| Formula | System | Functional | Remark | Result |
|---|---|---|---|---|
| a parallel bilayer of GaSe in AbbA BccB stacking | sites lettered from the bottom, anions in capitals | r2SCAN+rVV10 | - | interlayer spacing between the facing atomic planes 3.304 Å; interlayer shear mode of rigid layers 13.0 cm-1; interlayer breathing mode of rigid layers 24.3 cm-1 |
| α-In2Se3 vdW bilayer stacked AbBcA BaCcB with fourfold coordination in the two outer cation planes | under a normal load of 2 GPa, stacking sequence read from the bottom, uppercase = anion | rev-vdW-DF2 | not checked against measurements; a layer's own planes slip at some shifts, so it may keep its form only by symmetry; sensitive to the choice of valence shells | interlayer spacing between the facing atomic planes 2.646 Å |
| an antiparallel bilayer of HfS2 in AbC AcB stacking | under a vertical pressure of 2 GPa, sites lettered from the bottom, anions in capitals | r2SCAN+rVV10 | not checked against measurements | interlayer spacing between the facing atomic planes 2.862 Å; electrostatic potential step (vacuum above minus below) 35.5 mV; interlayer shear mode of rigid layers 18.4 cm-1; interlayer breathing mode of rigid layers 43.3 cm-1; mean electrostatic potential at the upper layer's atoms minus the lower's 25.0 mV; electron transfer from the lower layer to the upper -0.85 ×10¹² cm⁻² |
| a parallel bilayer of H-MoTe2 in AbA BcB stacking | under a vertical pressure of 4 GPa, sites lettered from the bottom, anions in capitals | LDA | not checked against measurements | interlayer spacing between the facing atomic planes 2.975 Å; electrostatic potential step (vacuum above minus below) -114.4 mV; interlayer shear mode of rigid layers 27.9 cm-1; interlayer breathing mode of rigid layers 42.4 cm-1; splitting of the top two valence bands at K 151 meV; mean electrostatic potential at the upper layer's atoms minus the lower's -106.1 mV |